Calculated properties

* 4H-SiC, substitutional tantalum impurity at the silicon site, 4H polytype, quasi-cubic (k) Si site, charge +1, no free-carrier scattering, 1e20 defects/cm³, averaged over directions: HSE06 (partly with r2SCAN force constants) + T-matrix and Boltzmann transport (remark: the same calculation in r2SCAN missed its lab check on dopants that give free carriers; the defect's scattering is probably a little low; from a small supercell, whose images affect the defect strongly) lattice thermal conductivity at 300 K with defect scattering from force-constant changes only 292 W/(m K)
* phosphosilicate glass (P/Si molar ratio 0.125, simulated as Si$_{32}$P$_{4}$O$_{74}$), reaction P-O + HF → P-F + H-O of one molecule with one P-O bond, at one 1.58 Å bond picked for a low transition state, with the attacked P bonded to 4 O, and the leaving O to 2 P at an angle of 132° to the bond: r2SCAN on r2SCAN+rVV10 geometries (remark: barely checked against measurements; the glass is a bond-switching model; other bonds change too; probably about 0.2 eV too low, to judge by coupled cluster on molecules; the highest of 3 saddles; the molecule is no longer intact at the start; the H passes by way of another atom; a higher saddle may lie on the way) transition-state energy above the molecule's lowest state beside the bond 0.76 eV
* Co [P6$_{3}$/mmc], free-standing (10$\bar{1}$0) slab, 0.43 nm thick,, 4 atomic layers, both faces Co-terminated and cut 0.71 Å above the next layer, 300 K, current along [1-210]: r2SCAN on rescaled PBEsol geometries (remark: not checked against measurements) ballistic-limit G/W (chemical potential shift Δμ = -0.2 eV) 7.47 G₀/nm, ballistic-limit G/W (chemical potential shift Δμ = -0.1 eV) 7.83 G₀/nm, ballistic-limit G/W (chemical potential shift Δμ = +0.1 eV) 8.92 G₀/nm, ballistic-limit G/W (chemical potential shift Δμ = +0.2 eV) 9.35 G₀/nm
* *SiH$_{2}$Cl$_{2}$ → *SiHCl$_{2}$ + *H over Mo(110): harmonic transition-state theory on optB88-vdW//rev-vdW-DF2 (remark: the same calculation in rev-vdW-DF2 missed its lab check on barriers; it probably has a faster way to split; further bonds break past the saddle) log₁₀ of the forward rate constant k$_{f}$ (s⁻¹) at 200 °C 12.9, log₁₀ of the forward rate constant k$_{f}$ (s⁻¹) at 300 °C 12.9, log₁₀ of the forward rate constant k$_{f}$ (s⁻¹) at 400 °C 13.0, 300 °C reverse rate constant per site at unit coverages, log10(k/s⁻¹) 10.1, log10 of the reactive sticking coefficient at 300 °C 0.0
* WO$_{2}$Cl$_{2}$* + AlH$_{3}$* → AlH$_{3}$Cl* + WO$_{2}$Cl* on W(110): RPBE//rev-vdW-DF2 (remark: a pose with a barely broken bond is lower) activation barrier with respect to the separately adsorbed reactants 1.18 eV
* Al [Fm$\bar{3}$m], Si_Al-O_i pair, 108-site supercell, 3.29 Å apart, sharing 2 host neighbours, O beside 4 Al: r2SCAN change in relaxation volume upon pair formation -0.1 Å³, max. displacement of a matrix atom 0.16 Å, QTAIM atomic charge q(Si) -1.64 e, minimum Si-Al distance 2.78 Å, off-center displacement of Si 0.04 Å, QTAIM atomic charge q(O) -1.85 e
* α-quartz SiO2 [P3221], As on Si's site next to interstitial F, charge +1, spin 1/2, about C1 symmetry, nucleus: As with 4 O at 1.68 to 1.69 Å, part of the defect, 2.35 Å from the atom with the most spin: HSE06 (remark: the isotropic part lacks core polarization; in a test radical the isotropic part was over 25% off the all-electron value) isotropic part of the ⁷⁵As hyperfine interaction -11.5 MHz, axial hyperfine interaction parameter b for ⁷⁵As (where A∥ = a + 2b) -0.97 MHz
* dissociative ionization of gaseous GeCl$_{2}$(PH$_{3}$) by electron impact to give GeCl$_{2}$ + PH$_{3}$⁺ + 2 e⁻: PBE0-D3(BJ)//ωB97X-D3(BJ) (remark: not checked against measurements) thermodynamic threshold energy at 0 K 10.20 eV
* CuAl$_{2}$ [I4/mcm], interstitial C-C pair, θ phase structure, 96-site supercell, 5.16 Å apart, sharing no host neighbours, each C beside 4 Al: RPBE on rescaled r2SCAN geometries (remark: not checked against measurements; may not be converged with the k-mesh) binding energy of the complex (positive if association is favoured) -0.013 eV
* gas-phase dissociative electron attachment e⁻ + SnMeCl2 → SnMeCl⁻ + Cl: CCSD(T)//ωB97X-D3(BJ) (remark: not checked against measurements) thermodynamic threshold energy at 0 K 1.25 eV
* rutile TiO$_{2}$ [P4$_{2}$/mnm], substitutional niobium impurity at the titanium site, in the growth that favours it most, with chemical potentials relative to the elements of -1.17 eV for Nb and -2.73 eV for Ti: r2SCAN with HSE06 band edges + a polaron self-interaction correction (remark: not checked against measurements) energy of formation for net charge 0 with the electron chemical potential at the VBM 0.17 eV
* gas-phase formation of MoHBr$_{3}$ and AlH$_{2}$Br from MoBr$_{4}$ and AlH$_{3}$ via ligand exchange: ωB97X-D3(BJ) r(Mo–H) for the bond formed in the first product 1.65 Å, Mo-H Mayer BO (bond formed, product 1) 0.97, q$_{Hirshfeld}$(Mo) in product 1 0.47 e, length of the new aluminum–bromine bond in the second reaction product 2.25 Å, Mayer bond order of the second product's new aluminum–bromine bond 1.18, Hirshfeld charge on Al in the second product 0.49 e